DFT results

compound	space group	theory	result
Li₂NbMoO₄	P6̄m2	DFT (r2SCAN)	enthalpy of formation -2.24 eV/atom
LaBi2O4Br	P4/mmm	hybrid DFT (HSE06)	calculated smallest direct gap 2.85 eV
CaAuI	P4/nmm	hybrid DFT (HSE06)	calculated band gap E_g 0.00 eV
YSbTe	P4/nmm	DFT-PBE	mean atomic volume 28.4 Å3/atom